DFT results

MnCu3Al4 (P4/mmm); HSE; magnetic moment 0.38 μB/atom
KAlSe2 (C2/c, #15); GGA-PBEsol; bulk modulus B 17 GPa
CaMnCl6, neutral Mn-on-Cl antisite in a sheet, 32-atom cell; HSE (remark: doubtful: a label or description may not fit the structure that was computed); conduction band minimum below the vacuum level 6.54 eV
chalcopyrite ZGP, phosphorus-site bromine (BrP), 1 in 16; HSE; computed highest occupied to lowest unoccupied eigenvalue gap 0.706 eV